{"formula": "rhombohedral LaBa2SbO6", "sg": "No. 148", "xc": "r2SCAN meta-GGA", "crystallographic density Dx [g/cm³]": 6.486, "mean nearest-neighbour (NN) spacing [angstrom]": 2.192, "a [angstrom]": 6.140, "c lattice constant [angstrom]": 14.85, "average distance from the Sb site to its 6 nearest neighbors [angstrom]": 1.999}
{"formula": "tetragonal AlIn4CuSe8", "sg": "No. 111", "xc": "r²SCAN+D3(BJ)-ATM", "heat of formation [eV atom⁻¹]": -0.70}
{"formula": "monoclinic Pb2Tl2S3", "sg": "No. 12", "case": "biaxial ε∥ = +2%, (001) plane", "xc": "r²SCAN+rVV10+SOC", "average volume per atom [Å3/atom]": 28.1}
{"formula": "FeAsSe", "sg": "P21/c", "xc": "PET-MAD-S 1.6 (machine-learned potential)", "remark": "without LO-TO splitting", "highest phonon wavenumber at q = 0 (without LO–TO splitting) [cm-1]": 327}
{"formula": "rhombohedral thallium(I) hexafluoroarsenate (TlAsF6)", "sg": "No. 166", "case": "in the TlSbF6 lattice", "xc": "DFT (PBEsol)", "remark": "without LO-TO splitting", "highest phonon wavenumber at q = 0 (without LO–TO splitting) [cm-1]": 640}
{"formula": "cubic InCuPtTi", "sg": "No. 216", "xc": "OFR2", "heat of formation [eV atom⁻¹]": -0.50}
{"formula": "tetragonal Mg2SSe", "sg": "No. 122", "case": "biaxial ε∥ = -2%, (001) plane", "xc": "HSE06 hybrid DFT", "calculated smallest valence-to-conduction band gap at the same k-point [eV]": 4.072}
{"formula": "tetragonal Ni2FeTa", "sg": "No. 139", "xc": "HSE06 hybrid DFT", "calculated bandgap energy [eV]": 0.00}
{"formula": "tetragonal Li2NaBrI2", "sg": "No. 139", "xc": "r²SCAN+D3(BJ)", "mean clamped-ion dielectric constant": 3.410, "long-wavelength refractive index n∞ averaged over polarisation directions": 1.847, "refractive index difference ne − no": -0.022}
{"formula": "hexagonal Mn2Ge", "sg": "No. 194", "xc": "DFT (PBEsol)", "remark": "without LO-TO splitting", "highest phonon wavenumber at q = 0 (without LO–TO splitting) [cm-1]": 306}
{"formula": "rhombohedral zinc indium telluride (ZnIn2Te4)", "sg": "No. 160", "xc": "r²SCAN+D3(BJ)", "average volume per atom [Å3/atom]": 32.7}
{"formula": "tetragonal K2Cs2OAt2", "sg": "No. 139", "case": "in the Cs2Rb2OAt2 lattice", "xc": "PBE0", "remark": "without LO-TO splitting", "highest phonon wavenumber at q = 0 (without LO–TO splitting) [cm-1]": 283}
{"formula": "trigonal Ag3RbTe2", "sg": "No. 164", "xc": "r2SCAN meta-GGA", "ε(0)": 7.0}
{"formula": "tetragonal Al4P2AsSb", "sg": "No. 82", "xc": "r2SCAN meta-GGA", "remark": "doubtful", "CBM effective mass [m_0]": 0.29}
{"formula": "orthorhombic Al3PdTaTi", "sg": "No. 38", "xc": "WC", "near-Fermi-level density of states (DOS, window half-width ≈ 0.2 eV) [states/eV per atom]": 0.460}
{"formula": "rhombohedral AuSr2N", "sg": "No. 166", "xc": "DFT (PBEsol)", "remark": "doubtful: two programs disagree under PBEsol", "hole conductivity effective mass (directional harmonic mean) [m_0]": 2.031}